Na2ZnRh2O6 [C2/m] was studied in r2SCAN, where its saturation magnetization equals 0.18 T.

Within r2SCAN+rVV10, CsPuCl14 [C2] is found to have a mean atomic volume of 30 Å3/atom.

Experimentally, MgCO3 (R-3c) has a formation enthalpy of -1112 kJ/mol (298 K). Within r2SCAN, MgCO3 [P321] is found to have a formation energy of -2.2 eV atom⁻¹.

Within r2SCAN, Ca3Lu4O9 [R3] is found to have a K/G of 2.46, a longitudinal elastic wave velocity (vl) of 5.44 km s⁻¹, a sound velocity vT (shear mode) of 2.79 km s⁻¹, an average elastic wave velocity vm of 3.13 km s⁻¹, a Debye characteristic temperature of 383 K and a minimum lattice thermal conductivity κ_min of 1.0 W m-1 K-1.

Within r2SCAN, LuPtAs [P6_3/mmc] is found to have a mean ε2 over 800–2500 nm (interband only, no Drude term) of 24.

Within r2SCAN+rVV10, TlTeF5 [Pnma] is found to have an average Tl Bader charge of 0.92 e, an average Te Bader charge of 2.78 e and an average F Bader charge of -0.74 e.

SrGaSbO [P6_3mc] was studied in r2SCAN, where its energy spacing of the two uppermost valence bands equals 0.00 eV.

Within r2SCAN+rVV10, Na2CaP2S6·8H2O [C2/c] is found to have an elastic tensor component C11 of 52.2 GPa, an elastic tensor component C12 of 16.8 GPa, an elastic tensor component C13 of 25.5 GPa, an elastic tensor component C22 of 45.4 GPa, an elastic tensor component C23 of 20.2 GPa and an elastic tensor component C33 of 39.4 GPa.

InGaWO6 [P-31c] was studied in r2SCAN + spin-orbit coupling, where its r2SCAN+SOC band gap equals 3.07 eV.

Within r2SCAN, Mg4IrAg3 [P4/mmm] is found to have an absorptive part of the interband relative permittivity at 3 eV of 7.3 and an absorptive part of the interband relative permittivity at 5 eV of 3.4.

La3RhPd2Sn3 [P-62m] was studied in HSE06, where its computed band gap Eg equals 0.0 eV.

Within r2SCAN, CaCoZn3 [Cmcm] is found to have an average Bader volume per Ca atom of 14.1 Å^3, an average Bader volume per Co atom of 15.6 Å^3 and an average Bader volume per Zn atom of 18.4 Å^3.